Q: What does a learned potential, Reuss's bound at 300 K, on a structure that the potential relaxed and DFT didn't give for CaCo6Ni6B6 in R-3m, No. 166?
A: The Reuss bulk modulus at 300 K from a machine-learning interatomic potential is 191.6 GPa.

Q: What does PET-OMAD, Reuss's bound at 300 K (on a structure that the potential relaxed and DFT didn't) give for Hf2WB2 in P4/mbm, No. 127?
A: The Reuss bulk modulus at 300 K from a machine-learning interatomic potential is 193 GPa.

Task: estimate the a learned potential, Reuss's bound at 300 K, on a structure that the potential relaxed and DFT didn't result for SmZn2Ge2 in I4/mmm, No. 139.
Answer: Reuss bulk modulus at 300 K from a machine-learning interatomic potential 63.2 GPa

Q: What does PET-MAD, Reuss's bound at 300 K (on a structure that the potential relaxed and DFT didn't) give for Hf6CoBi2 in P-62m, No. 189?
A: The Reuss bulk modulus at 300 K from a machine-learning interatomic potential is 103 GPa.